[WC] AlGaNP (No. 8), (0 1 0) surface, 7.0 Å slab: valence band maximum below the vacuum level = 4.88 eV
[DFT-PBE] YAuGe (P63mc), (11-20) surface, 8.9 Å film: valence band maximum below the vacuum level = 3.80 eV
[HSE03] Cd2ClP (No. 156), (11-20) surface, 4.3 Å slab: valence band maximum below the vacuum level = 5.98 eV
[DFT-r2SCAN] WSSe (P-3m1), sheet, 4 layers: valence band maximum below the vacuum level = 4.67 eV